DFT results

formula, symmetry, functional, formation energy per atom [eV per atom]
In2Ge5, R-3m, DFT-r2SCAN, 0.39